First-principles data

Task: estimate the r2SCAN ΔSCF on r2SCAN+rVV10 geometries result for a surface Ge atom (bonded to 2 Ge, and to O of the adsorbate; 0.8 Å below the adsorbate-free surface's top heavy atom) beside adsorbed atomic O on bare Ge(100), with buckled dimers (p(2×2)) (coverage 0.78 per nm²) (remark: a 3p hole stands in for the 3d one; a bond of the surface opens; less sure, as electrons probably drifted into a level that the hole pulls down).
Answer: Ge 3d5/2 core ionization energy (relative to the vacuum level of the surface with no adsorbate, calibrated using one experimental peak) 34.45 eV, XPS chemical shift of Ge 3d5/2 from the substrate component 0.65 eV and final-state (screening) contribution to the Ge 3d5/2 binding energy shift from the substrate line -0.03 eV